ordered PbGe0.5Si0.5 in Pmm2 by r2SCAN+SOC -> density of states within about 0.4 eV of the Fermi level 0.356 states/eV per atom
AuAg3 in P-6m2, Pt substituting for Au, 25% Pt by r2SCAN (remark: doubtful) -> density of states within about 0.4 eV of the Fermi level 0.285 states/eV per atom
ordered Si2.5GeSn0.5C in R3m, B incorporated on the C sublattice (B(C)) (site 1 of 2), 25% B by PBEsol -> density of states within about 0.4 eV of the Fermi level 0.247 states/eV per atom
tantalum vanadium carbide TaVC2 in R-3m, Zr incorporated on the Ta sublattice (Zr(Ta)), 1 in 7 by r2SCAN -> density of states within about 0.4 eV of the Fermi level 0.410 states/eV per atom
CGeSi2 in P3m1, B incorporated on the C sublattice (B(C)) (site 2 of 2), 25% B by r2SCAN -> density of states within about 0.4 eV of the Fermi level 0.129 states/eV per atom
lithium cadmium carbide LiCdC12 in P6/mmm, Pb incorporated on the Cd sublattice (Pb(Cd)), 1 in 4 by PBEsol -> density of states within about 0.4 eV of the Fermi level 0.214 states/eV per atom
ordered V3Sn0.25Ge0.25Si0.5 in Fm-3 by PBEsol (remark: doubtful) -> density of states within about 0.4 eV of the Fermi level 1.098 states/eV per atom
lithium iron phosphide LiFeP in P4/nmm, Ni incorporated on the Fe sublattice (Ni(Fe)), 1 in 8 by PBE -> density of states within about 0.4 eV of the Fermi level 0.377 states/eV per atom
sodium thallium indium carbide NaTlIn2C2 in P-6m2, Pb incorporated on the Tl sublattice (Pb(Tl)), 1 in 4 by WC -> density of states within about 0.4 eV of the Fermi level 0.266 states/eV per atom
ZrTi2SnTe8 in P2/m by r2SCAN+rVV10 -> density of states within about 0.4 eV of the Fermi level 0.431 states/eV per atom
tin platinum selenide SnPt2Se6 in P-3m1 by PBE -> density of states within about 0.4 eV of the Fermi level 0.140 states/eV per atom
CNNbTi in P-1, neutral Ti-on-Nb antisite (Ti(Nb)), 32-atom cell by r2SCAN+SOC -> density of states within about 0.4 eV of the Fermi level 0.339 states/eV per atom
CHf2N in R-3m, P incorporated on the C sublattice (P(C)), 6.25% P by PBEsol -> density of states within about 0.4 eV of the Fermi level 0.216 states/eV per atom
Pd-Zn-Al compound PdZnAl4 in I222, Ga incorporated on the Zn sublattice (Ga(Zn)), under -1.2% of biaxial strain in the (100) plane, 1 in 4 by AM05 -> density of states within about 0.4 eV of the Fermi level 0.338 states/eV per atom
molybdenum cobalt nickel silicide MoCoNiSi3 in R3m, Fe incorporated on the Co sublattice (Fe(Co)), 14.3% Fe by PBEsol (remark: doubtful: the average over energy may be far from the value at the Fermi level itself, and can even change the other way) -> density of states within about 0.4 eV of the Fermi level 0.513 states/eV per atom
tantalum molybdenum nitride TaMoN in P4/nmm, O incorporated on the N sublattice (O(N)), 1 in 8 by r2SCAN -> density of states within about 0.4 eV of the Fermi level 0.276 states/eV per atom